Simulation summary

According to PBE0-D3(BJ), the gas-phase reaction Ti(NMe2)2(OiPr)2 → Ti(NMe2)(OiPr)2 + NMe2 (remark: not checked against measurements) has a bond dissociation energy at 298 K (as an enthalpy) of 292.2 kJ mol⁻¹ and a reaction entropy ΔS_r (298 K, 1 bar) of 201 J/(mol K). According to PBE0-D3(BJ), the gas-phase reaction ZrCl3(OMe) → ZrCl3 + OMe (remark: not checked against measurements) has a bond dissociation energy at 298 K (as an enthalpy) of 466.5 kJ mol⁻¹ and a reaction entropy ΔS_r (298 K, 1 bar) of 163 J/(mol K). At the r2SCAN-D4//PBE0-D3(BJ) level, the gas-phase reaction PMe2(OiPr) → PMe2 + OiPr (remark: not checked against measurements) shows a bond dissociation energy at 298 K (as an enthalpy) of 330.3 kJ mol⁻¹. According to ωB97M(2)//PBE0-D3(BJ), the gas-phase reaction YBr → Y + Br (remark: not checked against measurements) has a bond dissociation energy at 298 K (as an enthalpy) of 444.9 kJ mol⁻¹. According to ωB97M-V//PBE0-D3(BJ), the gas-phase reaction Si(NSi2H6)(OMe)3 → Si(OMe)3 + NSi2H6 (NSi2H6: disilylamido) (remark: not checked against measurements) has a bond dissociation energy at 298 K (as an enthalpy) of 523.4 kJ mol⁻¹, a reaction free energy at 298 K and 1 bar of 462 kJ mol⁻¹, a reaction free energy at 500 K and 1 bar of 421 kJ mol⁻¹ and a reaction free energy at 700 K and 1 bar of 380 kJ mol⁻¹. At the CCSD(T)//PBE0-D3(BJ) level, the gas-phase reaction Pt(CO)3(py) → Pt(CO)3 + pyridine (py: pyridine) (remark: not checked against measurements) shows a bond dissociation energy at 298 K (as an enthalpy) of 24.5 kJ mol⁻¹. At the r2SCAN-D4//PBE0-D3(BJ) level, the gas-phase reaction GeMe3(NHMe) → GeMe3 + NHMe (remark: not checked against measurements) shows a bond dissociation energy at 298 K (as an enthalpy) of 313.3 kJ mol⁻¹. At the CCSD(T)//PBE0-D3(BJ) level, the gas-phase reaction TeCl2 → TeCl + Cl (remark: spin-orbit coupling is treated only roughly) shows a bond dissociation energy at 298 K (as an enthalpy) of 240.7 kJ mol⁻¹. According to PBE0-D3(BJ), the gas-phase reaction TaF2(OH)3 → TaF(OH)3 + F has a bond dissociation energy at 298 K (as an enthalpy) of 578.5 kJ mol⁻¹ and a reaction entropy ΔS_r (298 K, 1 bar) of 168 J/(mol K). At the CCSD(T)//PBE0-D3(BJ) level, the gas-phase reaction NbO(NEtMe)3 → NbO(NEtMe)2 + NEtMe (remark: not checked against measurements) shows a bond dissociation energy at 298 K (as an enthalpy) of 354.2 kJ mol⁻¹. According to PBE0-D3(BJ), the gas-phase reaction GeEt2 → GeEt + Et has a bond dissociation energy at 298 K (as an enthalpy) of 247.4 kJ mol⁻¹ and a reaction entropy ΔS_r (298 K, 1 bar) of 187 J/(mol K). According to r2SCAN-D4//PBE0-D3(BJ), the gas-phase reaction ScCl2(NCO) → ScCl2 + NCO (remark: not checked against measurements) has a bond dissociation energy at 298 K (as an enthalpy) of 496.0 kJ mol⁻¹. At the r2SCAN-D4//PBE0-D3(BJ) level, the gas-phase reaction AuMe3(PMe3) → AuMe2(PMe3) + Me (remark: not checked against measurements) shows a bond dissociation energy at 298 K (as an enthalpy) of 223.7 kJ mol⁻¹. At the PBE0-D3(BJ) level, the gas-phase reaction ZrFCl3 → ZrFCl2 + Cl (remark: not checked against measurements) shows a bond dissociation energy at 298 K (as an enthalpy) of 477.7 kJ mol⁻¹ and a reaction entropy ΔS_r (298 K, 1 bar) of 141 J/(mol K). At the PBE0-D3(BJ) level, the gas-phase reaction GeMe3(OMe) → GeMe3 + OMe (remark: not checked against measurements) shows a bond dissociation energy at 298 K (as an enthalpy) of 368.6 kJ mol⁻¹ and a reaction entropy ΔS_r (298 K, 1 bar) of 165 J/(mol K). At the PBE0-D3(BJ) level, the gas-phase reaction Ge(NMe2)(OH)3 → Ge(OH)3 + NMe2 (remark: not checked against measurements) shows a bond dissociation energy at 298 K (as an enthalpy) of 300.6 kJ mol⁻¹ and a reaction entropy ΔS_r (298 K, 1 bar) of 194 J/(mol K). At the PBE0-D3(BJ) level, the gas-phase reaction Zn(acac)2(PH3) → Zn(acac)2 + PH3 (acac: acetylacetonato) (remark: not checked against measurements; a ligand is only loosely held) shows a bond dissociation energy at 298 K (as an enthalpy) of 11.2 kJ mol⁻¹ and a reaction entropy ΔS_r (298 K, 1 bar) of 105 J/(mol K). At the PBE0-D3(BJ) level, the gas-phase reaction CBr → C + Br shows a bond dissociation energy at 298 K (as an enthalpy) of 347.2 kJ mol⁻¹ and a reaction entropy ΔS_r (298 K, 1 bar) of 100 J/(mol K). According to PBE0-D3(BJ), the gas-phase reaction AuMe(PF3) → AuMe + PF3 (remark: this method missed its lab check) has a bond dissociation energy at 298 K (as an enthalpy) of 146.8 kJ mol⁻¹ and a reaction entropy ΔS_r (298 K, 1 bar) of 152 J/(mol K). At the PBE0-D3(BJ) level, the gas-phase reaction Zr(MeCp)(NEtMe)3 → Zr(MeCp)(NEtMe)2 + NEtMe (remark: not checked against measurements) shows a bond dissociation energy at 298 K (as an enthalpy) of 329.4 kJ mol⁻¹ and a reaction entropy ΔS_r (298 K, 1 bar) of 216 J/(mol K). According to r2SCAN-D4//PBE0-D3(BJ), the gas-phase reaction TiCl(NMe2)3 → Ti(NMe2)3 + Cl has a bond dissociation energy at 298 K (as an enthalpy) of 496.4 kJ mol⁻¹. According to PBE0-D3(BJ), the gas-phase reaction Ge(SiMe3)Cl3 → GeCl3 + SiMe3 has a bond dissociation energy at 298 K (as an enthalpy) of 319.7 kJ mol⁻¹ and a reaction entropy ΔS_r (298 K, 1 bar) of 183 J/(mol K). At the CCSD(T)//PBE0-D3(BJ) level, the gas-phase reaction AlMe2Cl(OH2) → AlMe2Cl + H2O shows a bond dissociation energy at 298 K (as an enthalpy) of 80.0 kJ mol⁻¹. At the PBE0-D3(BJ) level, the gas-phase reaction Hf(MeCp)(OEt)3 → Hf(MeCp)(OEt)2 + OEt (remark: not checked against measurements) shows a bond dissociation energy at 298 K (as an enthalpy) of 444.7 kJ mol⁻¹ and a reaction entropy ΔS_r (298 K, 1 bar) of 199 J/(mol K).